At the r²SCAN level, Fe2Ir (C2/m) shows a closest Fe–Ir contact distance of 2.52 Å and a shortest Fe–Fe distance of 2.53 Å.

At the r2SCAN+rVV10 level, triclinic C₁₅H₁₆O₅ (P1̄, No. 2) shows a closest C–H contact distance of 1.08 Å, a closest C–O contact distance of 1.20 Å and a shortest C–C distance of 1.38 Å.